DFT results

BaPdO3 (P63/mmc) was studied in DFT (LDA), where its structural energy difference relative to the P63mc form equals 14.91 meV atom⁻¹.